## tetragonal Ba-Ag-Sn compound BaAgSn(100) surface (P4/nmm), 9.7 Å slab
DFT (r2SCAN) results
γ_surf: 0.60 J/m²

## Ge2Si10H3, sheet
DFT-PBEsol results
electron affinity χ: 3.84 eV

## trirutile NiSb2O6
PET-OMat-S (machine-learned potential) results
elastic stiffness c44: 90.39 GPa
Poisson's ratio (Voigt–Reuss–Hill average): 0.304

## trigonal Hf2TiSiC4(11-20) surface (P3m1), 8.5 Å slab
HISS results
calculated energy gap: 1.73 eV

## trigonal Li-Ce-Bi compound Li3CeBi2(10-10) surface (P-3m1), 12.1 Å slab
hybrid DFT (HSE06) results
magnetization M: 0.17 Bohr magnetons per atom

## TiTa2Nb3C3 (R3), Hf substituting for Ti, 1 in 4
DFT (r2SCAN) results
density of states N(E) averaged over approximately E_F ± 0.4 eV: 0.504 states/eV per atom

## monoclinic Ag2SO3(001) surface (P21/c), 4.7 Å slab
r2SCAN+D4 results
electron affinity χ: 3.36 eV

## tetragonal WO3 (P4/ncc), Mg substituting for W, 1 in 8
DD-RSH-CAM results
remark: doubtful: the cells may differ in a second way, such as a distortion that only some of them made, so their differences needn't come from the stated change
calculated maximum bandgap in the neighbourhood of the Fermi energy: 1.683 eV
lab value: undoped WO3 (P21/c): band gap = 2.8 eV (approximate)

## monoclinic Sr2PbB3P3O15 (C2)
DFT (r2SCAN) results
mixing energy relative to PbBPO5 and SrBPO5 in the P3221 structure: 0.101 meV per atom

## Mn2FeAl (P4mm), Cr substituting for Mn (next to 4 Al and 8 Mn), 1 in 16
r2SCAN+rVV10 results
remark: doubtful
density of states N(E) averaged over approximately E_F ± 0.4 eV: 0.679 states/eV per atom
DOS spin polarization near E_F: -33.59 %
net spin magnetization integrated over the cell: 66.72 μ_B
highest spin magnetic moment among all atomic sites: 3.575 μ_B

## Cs2GeF2Cl4 (I4/mmm)
hybrid DFT (HSE06) results
formation energy from the elements: -1.95 eV atom⁻¹

## hexagonal Zr-V-Co compound Zr2VCo3(10-10) surface (P63/mmc), 13.0 Å slab
HSEsol results
density of states N(E) averaged over approximately E_F ± 0.2 eV: 0.607 states/eV per atom

## ilmenite ZnSnO3, Co_Zn, substitution level 1/8
hybrid DFT (HSE06) results
calculated E_gap (HOMO-LUMO): 2.451 eV
net spin magnetization integrated over the cell: 3 μ_B
highest spin magnetic moment among all atomic sites: 2.691 μ_B

## rhombohedral KIrF6 (potassium iridium fluoride) (R-3m)
DFT (r2SCAN) results
formation energy from the elements: -2.13 eV atom⁻¹

## Ta4NbC5, (001) film, about 9 Å thick
BEEF-vdW results
remark: doubtful
density of states N(E) averaged over approximately E_F ± 0.2 eV: 0.313 states/eV per atom

## tetragonal Co-Ga-Al compound CoGa4Al (I4/mcm), neutral V_Ga, 24-atom supercell
HISS+SOC results
density of states N(E) averaged over approximately E_F ± 0.4 eV: 0.283 states/eV per atom

## tetragonal La2BiTe (lanthanum bismuth telluride) (I41/amd)
PET-MAD-S 1.6 (machine-learned potential) results
remark: without LO-TO splitting
highest optical phonon frequency at Γ: 117 cm⁻¹

## Ga5Al7 (C2/m), (100) surface, 13.1 Å film
DFT-PBEsol results
workfunction: 4.24 eV

## cubic AgBC4N4 (P-43m), Sb_B, substitution level 1/4
r2SCAN+rVV10 results
ΔE_sub: 3.62 eV

## hexagonal Fe-Pt compound FePt5(10-10) surface (P-62m), 16.5 Å slab
DFT-PBEsol results
calculated energy gap: 0.00 eV

## Ru5Pt (P-62m)
DFT (r2SCAN) results
cell length a: 4.706 angstrom
length of lattice vector c: 4.305 angstrom

## orthorhombic Mg-Rh-Sn compound Mg5Rh6Sn(010) surface (Cmmm), 6.6 Å slab
DFT (r2SCAN) results
workfunction: 4.33 eV

## monoclinic YInSe3 (yttrium indium selenide) (P21/m), (010) facet, 4.1 Å slab
DFT (r2SCAN) results
calculated lowest direct band-gap energy E_dir: 2.054 eV

## delafossite YCuO2 (R-3m), Ga_Cu, substitution level 1/13
DFT (LDA) results
remark: doubtful: it includes the strain energy of another functional's geometry
ΔE_sub: -0.18 eV

## TaV2Ge6 (C222)
r2SCAN+rVV10 results
density of states N(E) averaged over approximately E_F ± 0.4 eV: 0.420 states/eV per atom

## tetragonal LiAgSO4(100) surface (I-4), 12.7 Å slab
MS0 results
calculated energy gap: 3.21 eV

## tetragonal Mg-Y-Ag compound Mg4Y5Ag (P4/mmm)
hybrid DFT (HSE06) results
density of states N(E) averaged over approximately E_F ± 0.4 eV: 0.778 states/eV per atom

## Gd2Si2O7 (P21/c), neutral O vacancy (site 4 of 4), 44-atom cell
SOGGA results
net spin magnetization integrated over the cell: 56 μ_B
highest spin magnetic moment among all atomic sites: 6.786 μ_B

## Ta3AlC (Cmcm)
DFT (r2SCAN) results
formation energy from the elements: -0.53 eV atom⁻¹

## monoclinic Zr5NbC5 (zirconium niobium carbide) (C2/m), (100) facet, 4.9 Å slab
hybrid DFT (HSE06) results
calculated energy gap: 0.00 eV

## Nb2MoSe2Te4 (P3m1), Sb substituting for Te (site 3 of 4), 1 in 16
r2SCAN+rVV10 results
remark: doubtful: the cells may differ in a second way, such as a distortion that only some of them made, so their differences needn't come from the stated change
density of states N(E) averaged over approximately E_F ± 0.4 eV: 0.575 states/eV per atom

## TaW (R3)
PET-MAD-S 1.6 (machine-learned potential) results
formation energy from the elements: 0.03 eV atom⁻¹